DFT results

## NiSi2 [Fm-3m], Ni migration by the vacancy mechanism, self-diffusion
optB86b-vdW on r²SCAN geometries results
remark: not checked against measurements; activation energies built on it missed their lab check
migration barrier in all three dimensions: 2.98 eV